Simulation summary

We ran DFT (r2SCAN) on Al-terminated C2/m CuAl(001) with one adsorbed F atom per cell (cut with its top layer 0.22 Å above the next (Al) layer, termination variant 1, 146 Å² surface cell, cell with β = 125°) (remark: the bare face reconstructs in this cell) and found that its mean Al-F bond length between added atoms and the substrate is 1.67 Å. We ran DFT (r2SCAN) on single F atom adsorbed on the fcc Al(111) surface in each periodic cell (surface cell area 111 Å²) and found that its mean Al-F bond length between added atoms and the substrate is 1.68 Å.